Simulation summary

wurtzite ZnO in P63mc, Os on Zn's site, charge +2, atom: O with 1 Os at 1.91 Å and 3 Zn at 2.06 to 2.11 Å, 1.9 Å from the defect by HSE06 ΔSCF on r2SCAN geometries (remark: such values missed their lab check) => O 1s core-electron binding energy shift (ΔCEBE) relative to the pristine lattice 1.82 eV
fluorinated monoclinic HfO2(-111) surface (18.3 F/nm²), N atom (bonded to 2 C, and to Hf of the surface) of intact adsorbed pyridine, θ = 0.76 nm⁻² by HSE06 ΔSCF on r2SCAN+rVV10 geometries (remark: its lab check passed, but had no case like this; the surface is metastable, as it has a lower form; a bond of the surface opens) => N 1s binding energy (referenced to the vacuum level of the adsorbate-free surface, calibrated to one measured line) 406.13 eV
Si0.5Ge0.5(100)-(2×1), with one H on each dimer atom, etch step (*Ge)(*GeH)(*Si)SiF + HF(g) + H2O(g) → (*Ge)(*Si)SiF2 + *GeH2 + H2O(g) (HF breaking the Si-Ge dimer bond, with H2O as the proton's relay), at a site where one Si atom starts bonded to F at 1.61, Si at 2.36, Ge at 2.39, Ge at 2.45 Å, 1.22 nm² cell by HSE06-D3(BJ)//r2SCAN+rVV10 (remark: r2SCAN+rVV10 missed its lab check on barriers; a higher saddle may lie on the way; a lower path may exist; one random arrangement of the alloy; the saddle covers only a later part of the step; the saddle covers only part of the step) => E_TS − E_products(ads) 1.67 eV
tetragonal ZrO2, Zr-site As (As(Zr)), using elemental reference phases for the atomic chemical potentials by r2SCAN with HSE06 band edges (remark: not checked against measurements) => formation energy for E_F in the middle of the band gap 7.84 eV, equilibrium charge state for a mid-gap Fermi level 1 e
TiN(001)/a-HfO2/TiN(001) stack with 5.2 excess O nm⁻² and an interstitial H, 6.1 Å from the electrode's outermost atomic layer at interface 1, in the amorphous HfO2, 8.6×10¹³ cm⁻² by HSE06 (remark: one site in one model) => Bader electron transfer from the defect to the electrode 0.46, shortest bond length of the H atom, to O 0.980 Å, net atomic charge of H from Bader analysis 0.64 e
underdense amorphous InGaZnO4 of density 5.53 g/cm³, O atom (bonded to 2 In and 1 Ga at 1.83 to 2.18 Å), defect-free, melt-quenched sample 7 by HSE06 on r2SCAN geometries (remark: such values missed their lab check; a learned potential made the glass) => ¹⁷O quadrupolar coupling constant C_Q 4.65 MHz
the reaction Ru(tmm)(CO)3* → Ru(CO)3* + tmm* on Ru(0001) precovered with 10.1 H per nm², 1.59 nm² cell, tmm: trimethylenemethane by optB88-vdW//rev-vdW-DF2 (remark: the same calculation in rev-vdW-DF2 missed its lab check on clean surfaces' barriers; the search may have missed a lower arrangement of the layer; DFT didn't follow the whole path; the clean surface's value is doubtful) => change in transition-state energy from the clean surface, with both energies relative to the gas 0.68 eV
interstitially incorporated Ru in amorphous HfO2, average of the lowest-energy sites of the cells by r2SCAN (remark: not checked against measurements; a learned potential made the glass) => transition level ε(3+/4+) measured from the VBM 1.14 eV, transition level ε(2+/3+) measured from the VBM 1.57 eV, transition level ε(+/2+) measured from the VBM 2.39 eV, transition level ε(0/+) measured from the VBM 2.43 eV, transition level ε(-/0) measured from the VBM 3.67 eV
bare CoSi2(111) slab whose topmost trilayer is Si–Co–Si, C atom (in C4CoO4; bonded to O and Co; C-O 1.14 Å, C-Co 1.78 Å; one of 4 alike) of reacted Co2(CO)8 (split into 2 × C4CoO4 (on Co and Si)), θ = 0.91 nm⁻² by RPBE ΔSCF on r2SCAN+rVV10 geometries (remark: its lab check passed, but had no case like this; other products may be lower) => C 1s core-level binding energy relative to E_F (calibrated against one experimental peak) 286.41 eV
aq. reaction producing Si(NH2)(OSiH3)3 + H2O from NH3 + Si(OH)(OSiH3)3, pure water as a continuum only, non-dissociated solutes at 1 mol/L by LC-ωPBE-D3(BJ)/SMD//B3LYP-D4 (remark: checked against only a few measurements) => ΔG_rxn at 25 °C 40.6 kJ mol⁻¹
gas-phase reaction In(NMe2)2(OiPr) → In(NMe2)2 + OiPr by r2SCAN-D4//PBE0-D3(BJ) (remark: not checked against measurements) => bond dissociation energy at 298 K (as an enthalpy) 262.8 kJ mol⁻¹
a-InZnO (In:Zn = 1:1), In atom (neighbours O at 2.10, 2.12, 2.13, 2.31 and 2.41 Å; H at 1.82 Å; nearest metal Zn at 3.11 Å; 1.82 Å from the defect) at interstitial H (charge -1; as H on metal; nearest metals In at 1.8 Å, In at 2.0 Å, In at 2.9 Å, In at 2.9 Å and In at 3.0 Å) by r2SCAN (remark: not checked against measurements; a learned potential made the glass; usually not the lowest form at this charge; without the cell's charged background, about 0.2 eV higher per unit of positive charge; with the core hole its sign may differ) => initial-state In 1s binding energy relative to the average for indium in the defect-free film -0.29 eV, change in the atom's initial-state In 1s binding energy on introducing the defect -0.41 eV
the gas-phase reaction Si(CH3)2(N(CH3)2)2 + C6H5OH → Si(CH3)2(OC6H5)(N(CH3)2) + HN(CH3)2, second reactant: a molecular model of a phenolic hydroxyl; surface modeled: an oxidised carbon mask, or a resist by ωB97M-V//ωB97X-D3(BJ) => Eckart tunnelling correction κ for the highest-energy TS at 100 °C 1, Eckart tunnelling correction κ for the highest-energy TS at 200 °C 1, Eckart tunnelling correction κ for the highest-energy TS at 300 °C 1, Eckart tunnelling correction κ for the highest-energy TS at 400 °C 1
HfSiO4 in I41/amd, Si on Hf's site, charge -2, atom: Si with 4 O at 1.89 to 2.44 Å, part of the defect by r2SCAN => net Bader charge on Si in the ground state 1.73 e, Si Bader charge variation ΔQ with respect to the perfect lattice -1.46 e
H scission step SiHOC(CH3)(CHC(CH3)(O))* → SiOC(CH3)(CHC(CH3)(O))* + H* on the (110) facet of Mo by optB88-vdW//rev-vdW-DF2 (remark: the same calculation in rev-vdW-DF2 missed its lab check) => activation energy from the adsorbed reactant 0.39 eV
gaseous SiCl2(NHtBu), name: (tert-butylamido)dichlorosilicon by ωB97M-V//ωB97X-D3(BJ) => energy of the relaxed cation relative to the cation at the neutral geometry -1.37 eV, E(anion, optimized) − E(anion, neutral geometry) -1.08 eV